[DFT (PBEsol)] indium gallium telluride (InGaTe₅) (I4̄, #82), (100) face, 11.9 Å thin film: VBM depth below vacuum = 5.35 eV